We ran r2SCAN+rVV10 on the (331) face of half-Heusler FeTaSb (F-43m) (non-spin-polarized) (remark: may be polar) and found that its surface energy is 2.63 J/m2.
When the (001) face of SnGa4ZnSi3O15 (P21/m) is calculated with r²SCAN (remark: may be polar), the surface energy is 2.45 J/m2.